DFT results

[ωB97M-V//ωB97X-D3(BJ)] gas-phase dissociation PCl2(OtBu)⁻ → PCl(OtBu) + Cl⁻ (remark: not checked against measurements): dissociation energy at 0 K = 0.85 eV
[ωB97M-V//ωB97X-D3(BJ)] the gas-phase dissociation RhCl(PF3)⁺ → RhCl + PF3⁺ (remark: not checked against measurements): dissociation energy at 0 K = 4.35 eV
[ωB97M-V//ωB97X-D3(BJ)] gas-phase dissociation TMDSO⁺ → CH3SiHOSiH(CH3)2⁺ (rearranged) + CH3, parent molecule: 1,1,3,3-tetramethyldisiloxane (remark: not checked against measurements): dissociation energy at 0 K = 0.69 eV
[ωB97M-V//ωB97X-D3(BJ)] W(CO)5(NH3)⁻(g) → W(CO)5⁻(g) + NH3(g) (remark: not checked against measurements): dissociation energy at 0 K = 0.00 eV
[ωB97M-V//ωB97X-D3(BJ)] the gas-phase dissociation SnMe(CF3)⁻ → Sn(CF3) + CH3⁻ (remark: not checked against measurements): dissociation energy at 0 K = 3.84 eV
[ωB97M-V//ωB97X-D3(BJ)] gas-phase dissociation SiMe2(NC4H8)⁺ → SiMe2 + NC4H8⁺ (rearranged), ligand: pyrrolidino (remark: not checked against measurements): dissociation energy at 0 K = 2.77 eV
[ωB97M-V//ωB97X-D3(BJ)] the gas-phase dissociation RhFCl2⁻ → RhFCl + Cl⁻ (remark: not checked against measurements; a ground state's spin is unsure): dissociation energy at 0 K = 2.30 eV
[ωB97M-V//ωB97X-D3(BJ)] gas-phase reaction SbFBr⁻ → SbBr⁻ + F (remark: not checked against measurements; a ground state's spin is unsure): dissociation energy at 0 K = 4.42 eV
[ωB97M-V//ωB97X-D3(BJ)] gas-phase dissociation SiH3(CH2Ph)⁺ → SiH3 + CH2Ph⁺ (remark: not checked against measurements): dissociation energy at 0 K = 2.10 eV
[ωB97M-V//ωB97X-D3(BJ)] gas-phase dissociation Si(iPr)Cl2⁻ → SiCl2 + iPr⁻ (remark: not checked against measurements): dissociation energy at 0 K = 4.24 eV
[ωB97M-V//ωB97X-D3(BJ)] the gas-phase dissociation Ta(NMe2)2⁺ → Ta(NMe2)⁺ + NMe2 (remark: not checked against measurements; a ground state's spin is unsure; spin-contaminated): dissociation energy at 0 K = 4.76 eV
[ωB97M-V//ωB97X-D3(BJ)] gas-phase dissociation Ta(NtBu)Br2⁺ → TaBr2 + NtBu⁺ (rearranged) (remark: not checked against measurements; a ground state's spin is unsure): dissociation energy at 0 K = 4.54 eV
[ωB97M-V//ωB97X-D3(BJ)] gas-phase dissociation SiH2Me2⁺ → SiH2Me + CH3⁺ (remark: not checked against measurements): dissociation energy at 0 K = 3.65 eV
[ωB97M-V//ωB97X-D3(BJ)] removal of one neutral fluorine atom from NbOF2⁺ in vacuum to leave NbOF⁺ (remark: not checked against measurements): dissociation energy at 0 K = 5.45 eV
[ωB97M-V//ωB97X-D3(BJ)] the gas-phase dissociation EtCHO⁺ → C2H5 + HCO⁺, parent molecule: propanal (remark: not checked against measurements): dissociation energy at 0 K = 1.89 eV
[ωB97M-V//ωB97X-D3(BJ)] the gas-phase dissociation AlFBr2⁻ → AlFBr + Br⁻ (remark: not checked against measurements): dissociation energy at 0 K = 2.25 eV